{"formula": "lithium lead cadmium oxide (Li₂PbCdO₄)", "sg": "I-42m, tetragonal", "xc": "r2SCAN meta-GGA", "mean Bader basin volume (Li) [Å³]": 3.0, "mean Bader basin volume (Pb) [Å³]": 16.9, "mean Bader basin volume (Cd) [Å³]": 16.2, "mean Bader basin volume (O) [Å³]": 15.4}
{"formula": "La₆Ge₃TeSe₂", "sg": "C2/m, monoclinic", "xc": "r2SCAN+rVV10", "mean Bader basin volume (La) [Å³]": 24.0, "mean Bader basin volume (Ge) [Å³]": 37.0, "mean Bader basin volume (Te) [Å³]": 41.6, "mean Bader basin volume (Se) [Å³]": 36.0}
{"formula": "Y-Pt-Zn compound YPtZn₃", "sg": "Cmcm, orthorhombic", "xc": "r2SCAN meta-GGA", "mean Bader basin volume (Y) [Å³]": 15.5, "mean Bader basin volume (Pt) [Å³]": 26.3, "mean Bader basin volume (Zn) [Å³]": 16.0}
{"formula": "LaRuSn", "sg": "C2/m", "xc": "r2SCAN meta-GGA", "mean Bader basin volume (La) [Å³]": 22.9, "mean Bader basin volume (Ru) [Å³]": 22.6, "mean Bader basin volume (Sn) [Å³]": 26.9}